Simulation summary

monoclinic (P21/c) ZrO2 with Ge on 6.25% of the cation sites, with the dopants filling adjacent cation planes in turn, normal to the polar phase's c axis, stress-free, Zr30Ge2O64 cell; r²SCAN+rVV10; effective coordination number (ECN) of Ge 5.6; average bond length of Ge 1.919 Å; effective coordination number (ECN) of Zr 6.5; average bond length of Zr 2.133 Å; effective coordination number (ECN) of O 3.3; average bond length of O 2.118 Å
monoclinic (P21/c) Hf0.5Zr0.5O2 with Ge on 6.25% of the cation sites, clamped to the polar phase's (111) plane at 0% biaxial strain, in its own lowest orientation, one quasi-random Hf15Zr15Ge2O64 cell; r²SCAN+rVV10 (remark: the monoclinic phase is strongly distorted); effective coordination number (ECN) of Ge 5.5; average bond length of Ge 1.921 Å; effective coordination number (ECN) of Hf 6.2; average bond length of Hf 2.117 Å; effective coordination number (ECN) of Zr 6.1; average bond length of Zr 2.120 Å